DFT results

gas-phase reaction InCl2Br → InCl2 + Br
functional: PBE0-D3(BJ)
In-Br bond distance to the departing ligand in the reactant complex: 2.428 Å
total Wiberg-Mayer bond order to the dissociating ligand: 1.00
relaxed force constant of the bond that breaks: 201 N/m
Bader charge of the leaving ligand in the reactant: -0.47 e
electronic dissociation energy to frozen fragments: 324 kJ mol⁻¹